Calculated properties

1. Si: the Si(001) surface with 1 N, 3 P and 2 H added, and 3 Si removed, structure 0bf44b: PBEsol E − E_initial 0.23 eV